| crystal | symmetry | system | theory | surface formation energy [J/m²] |
|---|---|---|---|---|
| (001) Zn2CuP2O8 surface | P-1 | film 6.1 angstroms in thickness | SevenNet-0 (machine-learned potential) | 0.20 |